Computed values

GGA-PBEsol run on KCu2S2 (space group I4/mmm) finished: formation energy per atom = -0.60 eV per atom
r2SCAN+rVV10 run on rhombohedral Cs2CaTe2O6 (space group R-3m) finished: formation energy per atom = -1.90 eV per atom
r2SCAN+rVV10 run on CaTeF6 (space group P1) finished: formation energy per atom = -3.00 eV per atom
r2SCAN+rVV10 run on orthorhombic SnCu2K2Te4 (space group Fmm2) finished: formation energy per atom = -0.56 eV per atom